Computed values

Formula; Space group; Theory; E_f [eV per atom]; experiment
gold mercury silicide (Au5HgSi); P4/mmm, #123; r2SCAN; 0.02; -
ordered LiTa0.5Nb0.5RhIn; I-42d, #122; HSEsol; -0.52; -
sodium mercury indium telluride (NaHg2InTe4); I-4, #82; r2SCAN; -0.45; -
CaSb2O4; C2/m, #12; HSEsol; -1.93; -
MnSiP5; C2/m, #12; r2SCAN; -0.27; -
BeSi2O5; Ccc2, #37; r2SCAN; -2.99; -
OsPt7BeSi3; R3m; r2SCAN; -0.63; -
lithium scandium zirconium nitride (LiSc5Zr3N9); Imm2, #44; r2SCAN; -2.00; -
iron fluoride (Fe2F7); Imma, #74; r2SCAN+U; -2.32; -
lithium calcium antimonide (LiCaSb); Pnma, #62; r2SCAN; -1.11; -
ordered ZnAs0.5P0.5; Pca21, #29; r2SCAN+rVV10; -0.21; -
aluminum bismuth phosphide (Al2BiP); I-42d, #122; HSE06+D3; -0.26; -
Ta-Nb compound Ta5Nb2; P6/mmm, #191; r2SCAN; 0.14; -
barium lanthanum manganese nitride (BaLa2MnN5); I4/mcm, #140; r2SCAN; -1.04; -
SnCuIr3Ta3NaGeSb2; R3m, #160; r2SCAN; -0.52; -
Cu2Mn3S4; Cc; r2SCAN; -0.81; -
aluminum oxide (Al32O47); P1, #1; r2SCAN; -3.25; -
Ca2TeSe; R-3m; r2SCAN+rVV10; -2.11; -
Mg-Cu-Zn compound MgCu6Zn5; P3m1, #156; r2SCAN; -0.07; -
iron silicide (Fe2Si3); P-4c2, #116; r2SCAN; -0.17; -
tin vanadium oxide (SnV3O8); P1, #1; r2SCAN+U; -2.31; -
Zr4B4BiS; P-6m2, #187; PBEsol; -1.04; -
Rh-Be-Al compound RhBe2Al4; Cmcm, #63; r2SCAN; -0.32; -
LaCuOS; P4/nmm; r2SCAN; -2.27; -
cadmium platinum oxide (CdPt3O6); Cmmm, #65; r2SCAN; -0.84; -
Zr4C3Cl2; P-3m1, #164; r2SCAN; -1.38; -
aluminum tantalum oxide (AlTa3O6); P6322, #182; r2SCAN; -2.68; -
Cu-Zn-Ga compound Cu2Zn2Ga; P-3m1, #164; r2SCAN; -0.09; -
ZnO; F-43m; r2SCAN; -1.62; ZnO (zincite, P63mc): formation enthalpy -348.3 kJ/mol (298 K)
potassium tantalum telluride (KTaTe2); P63/mmc, #194; r2SCAN+rVV10; -0.66; -
bismuth ferrite (BiFeO3); Cc, #9; r2SCAN+U; -1.53; -
Ti7Be4PbBa7O26; Cm, #8; r2SCAN; -3.19; -